ThTi$_2$O$_6$ (C2/c), +1% uniaxial strain along [010] by r2SCAN+rVV10 (remark: doubtful) → reciprocal of the direction-averaged inverse hole effective mass 2.322 m₀
Na8IrPtO8 (P4/m), +3.6% uniaxial strain along [110] by PET-OMAD-S (machine-learned potential) → elastic strain energy 3.686 meV atom⁻¹, stress along the uniaxial loading direction (positive for tension) 2.105 GPa
RbGaSiO$_4$ (P6$_3$) by PBE → cell volume per atom 16.1 Å³/atom
Ir$_2$GaPb (P$\bar{6}$m2), on the lattice of Ir2GaSb by PBE → DOS near E$_F$ (about ±0.2 eV) 0.513 states/eV per atom, avg. Fermi velocity v$_F$ 3.956 10⁵ m/s
CdZnTe2 (P3m1), +1.5% biaxial strain in the (0001) plane by LDA (remark: without LO-TO splitting) → highest optical phonon frequency at Γ 181 1/cm
NbMoS$_4$ (P$\bar{3}$m1), +0.8% biaxial strain in the (0001) plane by GFN1-xTB (tight binding) (remark: doubtful: it relaxed to a cell whose proportions differ from the given one's by over 8%) → computed E$_{gap}$ 0.00 eV
TiSiO$_4$ (Cmmm), -0.5% biaxial strain in the (001) plane by r2SCAN → cell volume per atom 9.0 Å³/atom
Zn4Ga2O7 (P63/mmc), -0.75% uniaxial strain along [11-20] by MACE-MPA-0 (machine-learned potential) → elastic strain energy 0.229 meV atom⁻¹, stress along the uniaxial loading direction (positive for tension) -0.852 GPa
TaW$_2$Mo (P2/m), -1% uniaxial strain along [010] by PBEsol → DOS near E$_F$ (about ±0.2 eV) 0.376 states/eV per atom, avg. Fermi velocity v$_F$ 7.751 10⁵ m/s, elastic strain energy 1.721 meV atom⁻¹, stress along the uniaxial loading direction (positive for tension) -3.239 GPa
InAlN$_2$ (P3m1), +4.5% biaxial strain in the (0001) plane by PBEsol → strain component in the direction normal to (0001) -3.308 %
Si$_2$CGe (I$\bar{4}$2d), +2% biaxial strain in the (001) plane by PET-MAD-S 1.6+D3(BJ) (machine-learned potential) → elastic strain energy 8.152 meV atom⁻¹, mean in-plane normal stress in the tension-positive convention 4.375 GPa
NaCl-type BaSe, at 1.5 GPa by PBEsol → average electron effective mass 0.38 m₀
SbVSe4 (P63/mmc), -2.4% biaxial strain in the (0001) plane by PBE+D3(BJ) → DOS near E$_F$ (about ±0.4 eV) 0.610 states/eV per atom, spin polarization around the Fermi energy 25.08 %, largest local magnetic moment (spin contribution) 0.956 μB, elastic strain energy 7.230 meV atom⁻¹, mean in-plane normal stress in the tension-positive convention -1.867 GPa
CuAlO$_2$ (P3m1) by MACE-MPA-0 (machine-learned potential) → elastic stiffness constant C$_{44}$ 24.47 GPa, VRH Poisson's ratio 0.327, polycrystalline longitudinal sound velocity 5.635 km s⁻¹, transverse wave speed c$_T$ in a polycrystalline solid 2.857 km s⁻¹, Θ$_D$ (elastic) 420.2 K
ScNbCo$_2$Bi$_2$ (R3m) by LDA → reciprocal of the direction-averaged inverse hole effective mass 1.062 m₀
ZnGa$_2$SiO$_6$ (P4/mmm) by r2SCAN → cell volume per atom 9.8 Å³/atom